When a freestanding 0.66 nm (0001) film of niobium disilicide (NbSi2) [P6222] (thickness of 3 atomic planes) is calculated with PBEsol on rescaled r2SCAN geometries (remark: this method missed its lab check on elements' work functions), the electron work function is 4.07 eV.
We ran rev-vdW-DF2//r2SCAN+rVV10 on initially unpassivated copper (111) surface with oxygen adsorbed to an areal density of 1.5 atoms/nm² (A = 0.66 nm² per surface cell) (remark: r2SCAN+rVV10 missed its lab check on level shifts) and found that its E_vac − E_F is 5.36 eV and its change in work function from the unmodified surface is 0.30 eV.
When a free-standing 0.43 nm diameter [110] nanowire of ZrN [Fm-3m] (4 atoms per repeat, as Zr2N2) is calculated with r2SCAN (remark: this method missed its lab check on elements' work functions; magnetic here, unlike the bulk, perhaps spuriously; counted from a Fermi level inside its gap), the electron work function is 3.50 eV.
We ran rev-vdW-DF2 on NH2 overlayer on Mo(110) (lateral cell area: 1.12 nm²) and found that its work function Φ at 10.7 nm⁻² is 2.53 eV, its average QTAIM (Bader) charge per adsorbate at 10.7 nm⁻² is -0.55 e, its work function Φ at 12.5 nm⁻² is 2.38 eV, its average QTAIM (Bader) charge per adsorbate at 12.5 nm⁻² is -0.54 e, its work function Φ at 14.3 nm⁻² is 2.18 eV and its average QTAIM (Bader) charge per adsorbate at 14.3 nm⁻² is -0.53 e.
When initially unpassivated aluminum (110) surface with iodine adsorbed to an areal density of 2.2 atoms/nm² (A = 0.90 nm² per surface cell) is calculated with RPBE//r2SCAN+rVV10 (remark: r2SCAN+rVV10 missed its lab check on level shifts), the E_vac − E_F is 4.21 eV and the change in work function from the unmodified surface is 0.18 eV.
We ran rev-vdW-DF2 on an adlayer of CHC on the Si termination of Mo3Si(110) (lateral cell area: 1.35 nm²) and found that its work function Φ at 0.7 nm⁻² is 4.71 eV, its average QTAIM (Bader) charge per adsorbate at 0.7 nm⁻² is -1.98 e, its work function Φ at 3.0 nm⁻² is 4.44 eV, its average QTAIM (Bader) charge per adsorbate at 3.0 nm⁻² is -1.87 e, its work function Φ at 4.4 nm⁻² is 4.29 eV and its average QTAIM (Bader) charge per adsorbate at 4.4 nm⁻² is -1.93 e.
We ran rev-vdW-DF2 on an adsorption layer of C6H6 on the molybdenum/nitrogen-terminated (001) facet of beta-phase Mo2N (lateral cell area: 1.08 nm²) (remark: at best metastable in rev-vdW-DF2; a forced packing, past saturation) and found that its work function Φ at 3.7 nm⁻² is 3.53 eV and its average QTAIM (Bader) charge per adsorbate at 3.7 nm⁻² is -0.71 e.
When an adsorbed 1,5-COD layer on Pt(111) (1.69 nm² cell, cod: 1,5-cyclooctadiene) is calculated with rev-vdW-DF2, the work function Φ at 0.6 nm⁻² is 5.01 eV, the average QTAIM (Bader) charge per adsorbate at 0.6 nm⁻² is 0.18 e, the work function Φ at 1.2 nm⁻² is 4.42 eV, the average QTAIM (Bader) charge per adsorbate at 1.2 nm⁻² is 0.09 e, the work function Φ at 1.8 nm⁻² is 4.02 eV and the average QTAIM (Bader) charge per adsorbate at 1.8 nm⁻² is 0.02 e.
We ran r2SCAN+rVV10 on a single Cs adatom on substrate-free graphene with a Stone-Wales defect (adsorption minimum, periodically repeated 72-atom sheet) (remark: the atom heals the defect) and found that its vacuum level on the atom's side minus Fermi level is 2.07 eV.
When a full inhibitor layer of 3-hexyne (bound by hexyne → C6H9* + ½ H2) on clean tungsten (110) surface (surface cell area 1.48 nm², 3.4 molecules nm⁻²) is calculated with r2SCAN+rVV10, the work function φ is 3.53 eV.
When H adsorbed on clean RuAl(110), coverage 23.9 nm⁻² (A = 1.00 nm² per surface cell) is calculated with RPBE//r2SCAN+rVV10 (remark: r2SCAN+rVV10 missed its lab check on level shifts; r2SCAN+rVV10's magnetism here may be an artefact), the E_vac − E_F is 4.51 eV and the change in work function from the unmodified surface is -0.07 eV.
We ran r2SCAN+rVV10 on Mo on Nb(110) in pseudomorphic registry (1-monolayer film) and found that its work function, φ is 4.55 eV, its shortest adlayer–Nb(substrate) interatomic distance, first adlayer is 2.63 angstrom, its Bader partial charge per atom in the first layer is -0.30 e, its surface-layer spin moment per atom, magnitude, from Hirshfeld analysis is 0.00 μB and its top-layer d-band centroid relative to the Fermi energy is 0.21 eV.
We ran rev-vdW-DF2 on an adlayer of TiCp on Si-terminated TiSi(210) (axes b < c < a) (lateral cell area: 0.97 nm²) (remark: the program warned about an electronic state) and found that its work function Φ at 3.1 nm⁻² is 3.80 eV and its average QTAIM (Bader) charge per adsorbate at 3.1 nm⁻² is 0.50 e.
When F adatom layer on RhAl(110) terminated by both Al and Rh atoms (lateral cell area: 1.01 nm²) is calculated with rev-vdW-DF2, the work function Φ at 1.0 nm⁻² is 5.44 eV, the average QTAIM (Bader) charge per adsorbate at 1.0 nm⁻² is -0.88 e, the work function Φ at 4.0 nm⁻² is 5.74 eV, the average QTAIM (Bader) charge per adsorbate at 4.0 nm⁻² is -0.84 e, the work function Φ at 5.9 nm⁻² is 6.34 eV and the average QTAIM (Bader) charge per adsorbate at 5.9 nm⁻² is -0.84 e.
We ran r2SCAN+rVV10 on pseudomorphic Hf on single-layer WS2 (1-monolayer film) and found that its work function, φ is 4.40 eV, its shortest adlayer–S(substrate) interatomic distance, first adlayer is 2.50 angstrom, its Bader partial charge per atom in the first layer is 0.74 e, its surface-layer spin moment per atom, magnitude, from Hirshfeld analysis is 0.62 μB and its top-layer d-band centroid relative to the Fermi energy is 1.45 eV.
We ran rev-vdW-DF2 on layer of B adatoms on the (111) surface of Ni (lateral cell area: 0.85 nm²) (remark: the surface itself rearranges; may be far too high, as forms that rebuild the surface were set aside; the thin slab's top layer has slid) and found that its work function Φ at 15.3 nm⁻² is 5.26 eV and its average QTAIM (Bader) charge per adsorbate at 15.3 nm⁻² is -0.09 e.
We ran r2SCAN+rVV10 on an inhibitor layer of aniline (bound by aniline → C6H6N* + ½ H2) on bare (110) face of NiAl (surface cell area 0.92 nm², 1.1 molecules nm⁻²) and found that its work function φ is 4.16 eV.
When a freestanding 1.13 nm (110) film of cobalt disilicide (CoSi2) [Fm-3m] (6 layers of atoms, upper face decorated with ordered fluorine adatoms at an areal density of 5 nm⁻²) is calculated with PBEsol on rescaled r2SCAN geometries (remark: this method missed its lab check on elements' work functions), the (Φ_top + Φ_bottom)/2 is 5.25 eV.
We ran rev-vdW-DF2 on an adlayer of BH on Rh(211) (1.07 nm² cell) and found that its work function Φ at 20.6 nm⁻² is 5.00 eV, its average QTAIM (Bader) charge per adsorbate at 20.6 nm⁻² is 0.13 e, its work function Φ at 22.5 nm⁻² is 4.80 eV and its average QTAIM (Bader) charge per adsorbate at 22.5 nm⁻² is 0.11 e.
We ran PBEsol on rescaled r2SCAN geometries on a freestanding 0.76 nm (10-10) film of tungsten carbide (WC) [P-6m2] (asymmetric slab of 6 atomic layers, C-terminated top surface) (remark: this method missed its lab check on elements' work functions) and found that its (Φ_top + Φ_bottom)/2 is 5.38 eV.
When an adlayer of TaCp on N-terminated ε-TaN(10-11) (1.96 nm² cell) is calculated with rev-vdW-DF2, the work function Φ at 3.6 nm⁻² is 3.60 eV, the average QTAIM (Bader) charge per adsorbate at 3.6 nm⁻² is 0.64 e, the work function Φ at 4.1 nm⁻² is 3.46 eV and the average QTAIM (Bader) charge per adsorbate at 4.1 nm⁻² is 0.49 e.
We ran rev-vdW-DF2 on an adsorbed 1,5-COD layer on Ir(111) (1.03 nm² cell, cod: 1,5-cyclooctadiene) and found that its work function Φ at 1.0 nm⁻² is 4.42 eV, its average QTAIM (Bader) charge per adsorbate at 1.0 nm⁻² is -0.08 e, its work function Φ at 1.9 nm⁻² is 4.46 eV, its average QTAIM (Bader) charge per adsorbate at 1.9 nm⁻² is -0.20 e, its work function Φ at 2.9 nm⁻² is 4.65 eV and its average QTAIM (Bader) charge per adsorbate at 2.9 nm⁻² is -0.15 e.
We ran r2SCAN+rVV10 on Cu on Rh(100) in pseudomorphic registry (θ = 3 ML) and found that its work function, φ is 4.55 eV, its shortest adlayer–Rh(substrate) interatomic distance, first adlayer is 2.60 angstrom, its Bader partial charge per atom in the first layer is 0.09 e, its surface-layer spin moment per atom, magnitude, from Hirshfeld analysis is 0.00 μB and its top-layer d-band centroid relative to the Fermi energy is -2.34 eV.
When a free-standing 1.85 nm thick (010) film of TiSi2 [Fddd] (with a the shortest axis and c the longest, 27 atomic layers, both faces Si-terminated and cut 0.72 Å above the next Ti layer) is calculated with RPBE on rescaled r2SCAN geometries (remark: this method missed its lab check on elements' work functions), the electron work function is 4.34 eV.